As2Se3 in R-3m, free-standing 2D crystal, 2 layers thick
functional: r2SCAN+rVV10
ionization potential: 5.28 eV

HfSnO4 in Cmmm, (010) surface plane, 10.4-Å-thick slab
functional: PBE
ionization potential: 6.97 eV

InAlSe3 in R3c
functional: PBEsol
bulk modulus: 71 GPa

ordered Mg0.5Zn0.5O in R-3m, (11-20) surface plane, 7.5-Å-thick slab
functional: PBEsol
electron affinity: 4.03 eV

FeCoSi4 in R-3m
functional: SevenNet-l3i5 (machine-learned potential)
elastic constant C44: 26.72 GPa
Poisson's ratio (Hill average): 0.450
longitudinal speed of sound in a polycrystal: 6.384 km/s
transverse speed of sound in a polycrystal: 1.924 km/s
elastic Debye temperature: 278.4 K

Zn4Se3Te in P1
functional: HSE06@PBE
computed band gap: 1.94 eV

MgSnS2 in P4/mmm, (110) surface, 11.2 Å film
functional: LDA
work function: 3.86 eV

Li, (0001) film, about 10 Å thick, with Au for the outermost Li
functional: PW91
density of states within about 0.2 eV of the Fermi level: 0.338 states/eV per atom

WMoS4 in P-3m1
functional: PBE+D3(BJ)
lattice constant a: 3.152 Å
lattice constant c: 24.24 Å

Ga3AlN2P2 in Cm, (010) surface plane, 5.3-Å-thick slab
functional: PBEsol
computed band gap: 0.84 eV

Sn4S6TeSe in R3m
functional: PET-OMAD-S+D3(BJ) (machine-learned potential)
volume: 23.1 Å³ per atom

ordered NbAs0.5P0.5 in Imm2, (010) surface plane, 6.9-Å-thick slab
functional: PBEsol
work function: 4.76 eV